Calculated properties

rutile (titania), ε<sub>biax</sub> = +1.5% in the (100) plane by PBE0 => computed smallest direct gap 4.080 eV [observed: unstrained TiO2 (rutile, P42/mnm): smallest direct gap 3.2 eV]
hafnium zirconium tin selenide (HfZrSn<sub>2</sub>Se<sub>8</sub>) in C2, ε<sub>biax</sub> = -3% in the (010) plane by r²SCAN => computed smallest direct gap 1.054 eV
BiInBr6, sheet, +2.4% biaxial strain in its plane by HSE06 => computed smallest direct gap 4.107 eV
Sc<sub>2</sub>GeSiO<sub>7</sub> in Cm, biaxially strained by +1.6% in the (001) plane, cell otherwise fixed by HSE06 => computed smallest direct gap 6.479 eV